r²SCAN predicts that an In atom (bonded to 4 O and 1 H; to 5 O without the defect; 2.00 Å from the defect) at an O vacancy holding two H (charge +2; as one H on metal and a hydroxyl; the missing O was bonded to 4 In; nearest metals In at 2.3 Å, In at 2.3 Å, In at 2.3 Å, In at 2.6 Å and Ga at 3.6 Å) in low-density a-InGaZnO4 (ρ = 5.53 g/cm³) (remark: not checked against measurements; a learned potential made the glass; without the cell's charged background, about 0.2 eV higher per unit of positive charge; with the core hole its sign may differ) has an initial-state contribution to the In 1s binding energy shift from the average over In atoms in the defect-free film of 0.48 eV and a defect-induced initial-state shift in the In 1s binding energy of the same atom of 0.46 eV.